Pt(001) on CaO(001) (rock salt structure) / r²SCAN+rVV10 / film–substrate separation 2.44 angstrom